First-principles data

Crystal; Symmetry; Case; Functional; Remark; Result
amorphous In-Ga-Zn-O (In:Ga:Zn = 1:1:4); -; "Zn atom (bonded to 4 O; 3.62 Å from the defect) at an O vacancy holding one H (charge +1; as H on metal; the missing O was bonded to 4 Zn; nearest metals Zn at 2.0 Å, Zn at 2.0 Å, Zn at 2.0 Å, Zn at 3.0 Å and Zn at 3.4 Å)"; HSE06 on r²SCAN geometries; "such values missed their lab check; a learned potential made the glass"; quadrupole coupling C_Q of ⁶⁷Zn -18.8 MHz
4H-silicon carbide; P63mc; Si_C–V_C center, 4H polytype, charge +1, spin 1/2, on the quasi-cubic site of C and the quasi-cubic site of C, about C1 symmetry, nucleus: Si with 4 Si at 2.16 to 2.21 Å, part of the defect, 3.5 Å from the atom with the most spin; DD-PBE0 on HSE06 geometries; -; net spin on the atom (in its Voronoi cell) 0.022 electrons